{"compound": "ZrSiO4", "space_group": "I41/amd", "system": "Al on Si's site next to F on O's site, charge 0", "method": "r²SCAN", "remark": "such values missed their lab check", "O 1s E_B(defective) − E_B(pristine) in the initial-state picture for an atom 4.1 Å from the defect centre [eV]": -0.05, "O 1s E_B(defective) − E_B(pristine) in the initial-state picture for an atom 4.9 Å from the defect centre [eV]": 0.29}
{"compound": "the aqueous oxidation of the Ge-H bond of Ge(SiH3)3-H (a cluster model of SiGe) by H2O2 with HCl", "system": "3 further explicit waters, etchant at 1 mol/L, its parts already together, one-step oxidation", "method": "ωB97M-V/C-PCM//B3LYP-D4", "remark": "this method missed its lab check; the change with temperature is unreliable; ωB97M-V's barriers for Ge and SiGe are far above those from measured etch rates", "decadic logarithm of the Eyring–Polanyi rate per bond in s⁻¹ at 80 °C with the pre-formed etchant complex at 1 mol dm⁻³": -7.1}
{"compound": "F-terminated m-HfO₂(1̄11) (18.3 F nm⁻²)", "system": "surface F atom (bonded to Hf, and to Al of the adsorbate; 0.5 Å below the adsorbate-free surface's top heavy atom) beside intact adsorbed AlMe2Cl, coverage 0.76 per nm²", "method": "r2SCAN ΔSCF on r2SCAN+rVV10 geometries", "remark": "its lab check passed, but had no case like this; the surface is metastable, as it has a lower form; a bond of the surface opens", "F 1s binding energy (referenced to the vacuum level of the adsorbate-free surface, calibrated to one measured line) [eV]": 692.71}
{"compound": "ZB GaAs", "system": "(V_{As}–Ga_{As}) defect complex, charge +2, spin 1/2, about Cs symmetry, nucleus: As with 4 Ga at 2.43 to 2.46 Å, 4.02 Å from the atom with the most spin, mean of 2 alike", "method": "PBEsol on HSE06 geometries", "remark": "probably depends on the cell's size", "Voronoi spin population of the atom [electrons]": 0.022}
{"compound": "non-crystalline In–Ga–Zn oxide with [In]:[Ga]:[Zn] = 1:1:4", "system": "O atom (of a hydroxyl; neighbours Zn at 2.03 Å (which has 4 O), Zn at 2.12 Å (5 O), In at 2.14 Å (5 O); H at 0.995 Å; 1.0 Å from the defect) at interstitial H (charge +1; as a hydroxyl; nearest metals Zn at 2.4 Å, Zn at 2.4 Å, Zn at 2.4 Å, Zn at 2.6 Å and In at 2.7 Å)", "method": "r2SCAN with a full core hole", "remark": "such values missed their lab check; a learned potential made the glass; includes a lasting rearrangement of the glass", "change in oxygen K-edge X-ray absorption onset energy from that of the same atom without the defect [eV]": 1.52, "O K-edge XAS centroid shift vs. the same atom in the defect-free structure [eV]": 1.10}
{"compound": "a-In-Ga-O (cation ratio In:Ga = 1:1)", "system": "In atom (bonded to 5 O; 3.35 Å from the defect) at an O vacancy with one H 3.7 Å away (charge -1; as H on metal; the missing O was bonded to 1 In and 2 Ga; the metals nearest to the vacant site are In at 1.5 Å, In at 2.0 Å, In at 2.4 Å, In at 3.3 Å and Ga at 3.3 Å)", "method": "LAK on r2SCAN geometries", "remark": "such values missed their lab check, which had only other elements; a learned potential made the glass; it may ionize in a larger cell; metals trap two of the electrons, and in HSE06 such forms are almost never as stable as charge +1", "¹¹⁵In nuclear quadrupole coupling constant (C_Q) [MHz]": -96}
{"compound": "bixbyite In2O3", "space_group": "Ia-3", "system": "Tc on In's site, charge +3, spin 1/2, on the In site with 6 O at a mean 2.19 Å, about C2 symmetry, nucleus: In with 6 O at 2.10 to 2.39 Å, 3.92 Å from the atom with the most spin, mean of 2 alike", "method": "HSE06", "remark": "the isotropic part lacks core polarization", "¹¹⁵In isotropic hyperfine constant [MHz]": 10.9, "anisotropic ¹¹⁵In hyperfine interaction constant b (A∥ = a + 2b) [MHz]": 0.67}
{"compound": "Rh(MeCp)(chd) adsorbed on Rh(111) precovered with 7.6 O per nm²", "system": "1.57 nm² cell, chd: 1,3-cyclohexadiene", "method": "optB88-vdW//rev-vdW-DF2", "remark": "the same calculation in rev-vdW-DF2 missed its lab check on clean surfaces; includes a transfer of charge that depends on the cell, and is probably overstated; the layer has a lower arrangement that the search missed; the search may have missed a lower arrangement of the layer; it binds differently on the clean surface", "adsorption energy difference from the bare surface (positive if weaker) [eV]": -0.06}
{"compound": "isolated W adatom on Cu(110) under 3% biaxial compressive strain", "method": "r2SCAN+rVV10", "remark": "this method missed its lab check on metal adatoms; one such structure, met by chance", "adsorption energy vs. the gas-phase atom in the incorporated or restructured geometry [eV]": -4.760}
{"compound": "cubic ZnS", "system": "point defect Be_{Zn}", "method": "r²SCAN", "net atomic charge of Be from Bader analysis, defect charge state 0 [e]": 1.68}
{"compound": "(Ga, Y)-codoped w-AlN with Ga on 4.17% and Y on 4.17% of cation sites", "system": "stress-free, one quasi-random Al44Ga2Y2N48 cell", "method": "HSE06 on r2SCAN+rVV10 geometries", "remark": "this method missed its lab check", "computed band gap E_g (counting any defect levels) [eV]": 5.25}
{"compound": "(001)-oriented polar orthorhombic Hf₀.₅Zr₀.₅O₂ (space group Pca2_1) between short-circuited nitrogen-terminated TiN(111) electrodes", "system": "8 cation planes thick, ordered alloy, rock-salt TiN strained to fit the film, abrupt single-domain model, polarization counted from cubic fluorite, with 1/2 O added and 1/2 H added for each outermost cation at its top interface, at the bottom electrode", "method": "TASK on r2SCAN+rVV10 geometries", "remark": "the same calculation in r2SCAN+rVV10 missed its lab check; an electrode reconstructed; includes any change in the interface's bonding", "ferroelectric modulation of the electron barrier height (polarisation away from minus towards the electrode) [eV]": -2.41}
{"compound": "aqueous cleavage of the Si-Si bond of SiH(OSiH3)2-SiH3 (a cluster model of silicon's native oxide) by HF2⁻ with NH4⁺", "system": "3 further explicit waters, etchant at 1 mol/L, its parts already together, associative path", "method": "B3LYP-D4/C-PCM", "remark": "this method missed its lab check; B3LYP-D4 and ωB97M-V disagree, so the saddle may be misplaced", "free-energy increase ΔG at 25 °C between the two states identified by ωB97M-V as setting the barrier [kJ/mol]": 103.7}
{"compound": "NiCl₂ adsorbate on delta-Ni₂Si(100) indexed with b < a < c, Ni termination, precovered with O at 9.6 nm⁻²", "system": "1.05 nm² cell", "method": "rev-vdW-DF2", "remark": "the surface itself rearranges; an adsorbed state may be short-lived; it may split as it lands; the layer has a lower arrangement that the search missed; may include a further rebuilding of the surface", "q_Bader(ads) [e]": -0.76, "work function change upon adsorption, ΔΦ [eV]": -0.09, "highest harmonic wavenumber of the adsorbate [cm⁻¹]": 307}
{"compound": "bond scission of adsorbed SiHBr that gives SiH* and Br* on molybdenum (321)", "method": "harmonic transition-state theory on r2SCAN+rVV10//rev-vdW-DF2", "remark": "the same calculation in rev-vdW-DF2 missed its lab check on barriers; no saddle, as the path falls straight to the products", "log10 of the forward rate constant in s⁻¹ at 200 °C": 10.6, "log10 of the reverse rate coefficient in s⁻¹ per surface site at 300 °C, for unit coverages of the reacting species": -0.3}
{"compound": "reaction of NH₂O⁻ with GeH₂(GeH₃)-H (a germanium cluster model) in water that breaks the Ge–H bond", "system": "3 further explicit waters, etchant at 1 mol/L, associative path", "method": "B3LYP-D4/C-PCM", "remark": "this method missed its lab check; ωB97M-V's barriers for Ge and SiGe are far above those from measured etch rates", "free-energy increase ΔG at 25 °C between the two states identified by ωB97M-V as setting the barrier [kJ/mol]": 128.8}
{"compound": "TiSi2", "space_group": "Cmcm", "system": "(100) surface, C49 structure, axes a < c < b, 15.9 Å slab, relaxed in the 1×1 cell, a cut that shares one atomic plane's atoms between the two sides, with 1 Ti and 1 Si per cell outermost on one side and 1 Ti and 3 Si per cell on the other, on the side cut with 1 Ti and 3 Si per cell outermost, for the outermost Si atom", "method": "r²SCAN", "remark": "r2SCAN probably overstates the clean faces' magnetism", "outward relaxation relative to the bulk-terminated position [Å]": 1.01, "lateral displacement relative to the bulk-terminated position [Å]": 2.19, "q_Bader [e]": -0.03, "minimum Si-Si distance [Å]": 2.312, "atomic magnetic moment [Bohr magnetons]": 0.00}
{"compound": "diamond (C)", "system": "point defect Na_{C}, net spin 2 μB at charge -1 and 1 μB at charge -2", "method": "DD-r2SCAN", "remark": "the spin is unsure", "(-/2-) charge transition level above the VBM [eV]": 4.24, "(-/2-) charge transition level below the CBM [eV]": 1.34}
{"compound": "4H-SiC", "system": "(Si_{C}–Mg_{Si}) defect complex, 4H polytype, charge +1, spin 1/2, on the hexagonal site of Si and the quasi-cubic site of C, about Cs symmetry, nucleus: Mg with 6 C at 1.97 to 2.59 Å and 5 Si at 2.32 to 2.54 Å, part of the defect, 2.46 Å from the atom with the most spin", "method": "r2SCAN on HSE06 geometries", "remark": "this charge is never the stable one; the isotropic part lacks core polarization", "isotropic hyperfine constant a(²⁵Mg) [MHz]": 0.49, "anisotropic ²⁵Mg hyperfine coupling constant b (A∥ = a + 2b) [MHz]": -0.27}
{"compound": "PtAl₂", "space_group": "Fm3̄m, #225", "system": "vacancy-mediated migration of magnesium, on Al's site, paired with a vacancy of Al", "method": "optB86b-vdW on r2SCAN geometries", "remark": "not checked against measurements; activation energies built on it missed their lab check", "migration energy for three-dimensional diffusion [eV]": 0.89, "highest transition-state energy among the impurity hops, referenced to the ground-state impurity–vacancy complex [eV]": 0.42}
{"compound": "a-In-Zn-O (cation ratio In:Zn = 2:1)", "system": "O atom (neighbours Zn at 1.92 Å (which has 3 O), In at 2.06 Å (6 O), In at 2.09 Å (4 O); 2.63 Å from the defect) at an O vacancy (charge +2; the missing O was bonded to 3 In; nearest metals In at 2.4 Å, In at 2.5 Å, Zn at 2.8 Å, In at 3.2 Å and In at 3.4 Å)", "method": "LAK ΔSCF on r2SCAN geometries", "remark": "not checked against measurements; a learned potential made the glass; without the cell's charged background, about 0.2 eV higher per unit of positive charge", "oxygen 1s core-level binding energy minus its mean value in the film without defects [eV]": 0.45}
{"compound": "α-quartz SiO₂(0001) with 9.7 OH per nm², all in geminal Si(OH)2 pairs", "system": "etch step (*O)2SiF2 + HF(g) → (*O)SiF3 + *OH (HF breaking the Si-O back bond, with a neighbouring group of the surface as the proton's relay), 1.44 nm² cell", "method": "ωB97M-V//r2SCAN+rVV10", "remark": "r2SCAN+rVV10 missed its lab check on barriers; a higher saddle may lie on the way; the saddle covers only a later part of the step", "forward activation barrier starting from the adsorbed reactant [eV]": 1.23}
{"compound": "ZrN", "space_group": "Fm3̄m, #225", "system": "bismuth impurity atoms dissolved, rich limits set by the pure elements or spontaneous vacancies, ignoring other compounds", "method": "PBEsol on r2SCAN geometries", "remark": "the same calculation in r2SCAN missed its lab check", "equilibrium activation energy Q for diffusion via Zr vacancies in the Zr-rich limit, measured from its lowest-energy site [eV]": 7.05, "equilibrium E_a for N-vacancy-assisted diffusion from the ground-state site, Zr-rich [eV]": 3.90, "equilibrium E_a for Zr-vacancy-assisted diffusion from the ground-state site, N-rich [eV]": 4.08, "equilibrium activation energy Q for diffusion via N vacancies in the N-rich limit, measured from its lowest-energy site [eV]": 12.82}
{"compound": "splitting of chemisorbed CH₃CH₂CH₂ into adsorbed CH₃CH₂CH and a hydrogen adatom on Si-terminated Mo₅Si₃(110)", "method": "optB88-vdW//rev-vdW-DF2", "remark": "the same calculation in rev-vdW-DF2 missed its lab check; the barrier may be too low, as DFT didn't follow the whole path", "E_a from the adsorbed reactant [eV]": 0.80}
{"compound": "an N dangling bond (backed by two Ga and one Al) near the interface of Si3N4 on the polar faces of Al0.25Ga0.75N", "system": "0.8 Å into the Al0.25Ga0.75N from interface 2, the N face, (000-1), of Al0.25Ga0.75N against Si3N4, total charge 0, reaction: N-H → bare N + H on a nearby anion", "method": "RPBE + transition-state theory with a kT/h prefactor", "remark": "one path at one site in one model; not checked against measurements", "log10 of the forward rate constant (s⁻¹) from the ZPE-corrected barrier at 125 °C": -3.2, "log10 of the forward rate constant (s⁻¹) from the ZPE-corrected barrier at 400 °C": 3.6, "log10 of the ZPE-corrected reverse rate constant in s⁻¹ at 125 °C": 8.6, "log10 of the ZPE-corrected reverse rate constant in s⁻¹ at 400 °C": 10.6}
{"compound": "argutite (GeO₂)", "system": "point defect Cu_{Ge}, charge 0, spin 3/2, about Cs symmetry, nucleus: O with 2 Ge at 1.84 to 1.86 Å and 1 Cu at 1.93 Å, 1.93 Å from the atom with the most spin", "method": "HSE06", "isotropic hyperfine parameter a for ¹⁷O [MHz]": -22.4, "anisotropic ¹⁷O hyperfine coupling constant b (A∥ = a + 2b) [MHz]": -9.09, "oxygen-17 quadrupole coupling constant (QCC) [MHz]": 8.50, "EFG asymmetry (V_xx − V_yy)/V_zz": 0.28, "Voronoi spin population of the atom [electrons]": 0.151, "integrated s spin density inside the atomic PAW sphere [electrons]": 0.009}
{"compound": "a-Ga-Zn-O (cation ratio Ga:Zn = 2:1)", "system": "Ga atom (neighbours O at 1.83, 1.84, 1.85 and 1.88 Å; nearest metal Zn at 3.09 Å; 2.07 Å from the defect) at an O vacancy (charge +2; the missing O was bonded to 3 Ga; nearest metals Ga at 2.1 Å, Ga at 2.1 Å, Ga at 2.6 Å, Ga at 2.8 Å and Zn at 2.9 Å)", "method": "r²SCAN", "remark": "not checked against measurements; a learned potential made the glass; without the cell's charged background, about 0.2 eV higher per unit of positive charge; with the core hole its sign may differ", "initial-state gallium 1s core-electron binding energy minus its mean value in the film without defects [eV]": 0.52, "initial-state chemical shift of the Ga 1s XPS binding energy from the same atom's defect-free value [eV]": 0.68}
{"compound": "amorphous In-Ga-Zn oxide (In:Ga:Zn = 1:2:1)", "system": "O atom (bonded to 2 In and 2 Ga; 3.45 Å from the defect) at an O vacancy with one H 3.9 Å away (charge -1; as H on metal; the missing O was bonded to 1 In, 2 Ga and 1 Zn; the metals nearest to the vacant site are Ga at 1.8 Å, In at 2.0 Å, In at 2.2 Å, Zn at 2.5 Å and In at 3.2 Å)", "method": "HSE06 on r2SCAN geometries", "remark": "such values missed their lab check; a learned potential made the glass; the structure isn't a minimum in HSE06; metals trap two of the electrons, and in HSE06 such forms are almost never as stable as charge +1", "oxygen-17 quadrupolar coupling C_Q [MHz]": 3.72}
{"compound": "non-crystalline In–Ga–Zn oxide with [In]:[Ga]:[Zn] = 1:4:1", "system": "O atom (bonded to 2 Ga and 2 Zn at 1.87 to 2.50 Å), defect-free, quenched sample 7", "method": "r2SCAN with semicore states", "remark": "such values missed their lab check; a learned potential made the glass", "oxygen-17 quadrupolar coupling C_Q [MHz]": 4.46}
{"compound": "non-crystalline In–Ga–Zn oxide with [In]:[Ga]:[Zn] = 2:1:3", "system": "Zn atom (neighbours O at 1.88 and 1.94 Å; H at 1.66 Å; nearest metal Zn at 2.87 Å; 1.66 Å from the defect) at an O vacancy with one H 3.0 Å away (charge 0; as H on metal; the missing O was bonded to 2 In and 2 Zn; the metals nearest to the vacant site are In at 1.8 Å, Zn at 2.1 Å, Zn at 2.1 Å, Zn at 2.5 Å and Zn at 3.4 Å)", "method": "r²SCAN", "remark": "not checked against measurements; a learned potential made the glass; the structure isn't a minimum in HSE06; the isotropic part lacks core polarization; this form is never the stable one in HSE06", "isotropic ⁶⁷Zn hyperfine coupling constant [MHz]": 56.8, "smallest-magnitude ⁶⁷Zn A-tensor principal component [MHz]": 50.0, "zinc-67 principal hyperfine parameter A of intermediate magnitude [MHz]": 52.9, "principal ⁶⁷Zn HFCC (largest in magnitude) [MHz]": 67.3}
{"compound": "(2×1)-reconstructed Si(100) surface with each dimer atom capped by a single H", "system": "etch step (*Si)SiI3 + I2(g) → *SiI + SiI4(g) (I2 breaking the last Si-Si back bond; once the site has reacted with 2 HI), 1.18 nm² cell", "method": "r2SCAN+rVV10", "remark": "may include the relief of strain in an etched pit", "outward surface dipole change per cell from before to after the step, with any gas-phase product removed [e Å]": 0.06}
{"compound": "clean rutile SnO₂(110) surface", "system": "etch step SOCl2(g) → Cl (on 1 Sn) + SOCl (on 1 O and 1 Sn) (SOCl2 breaking its S-Cl bond), 1.29 nm² cell", "method": "rev-vdW-DF2//r2SCAN+rVV10", "remark": "not checked against measurements; sensitive to the slab's thickness", "energy of the product state with respect to the non-interacting reactants [eV]": -2.40}